Simulation summary

Crystal & Symmetry & Method & Result \\
\hline
HfZr$_2$Pt$_9$ & P4/mmm & r2SCAN & volumetric mass density 18.07 g cm⁻³; energy relative to competing phases 11 meV atom⁻¹; E$_{coh}$ 6.86 eV atom⁻¹; density of states at the Fermi level 0.08 per eV per atom \\
SrHgSiSe₄ & Ama2 & r²SCAN+rVV10 & volumetric mass density 5.50 g cm⁻³; energy relative to competing phases -11 meV atom⁻¹; E$_{coh}$ 3.61 eV atom⁻¹ \\
KNaTe & Pnma & r²SCAN+rVV10 & volumetric mass density 3.16 g cm⁻³; energy relative to competing phases -53 meV atom⁻¹; E$_{coh}$ 2.73 eV atom⁻¹ \\
In$_{15}$AlSb$_{16}$ & Cm & r²SCANh & volumetric mass density 5.58 g cm⁻³; energy relative to competing phases 11 meV atom⁻¹ \\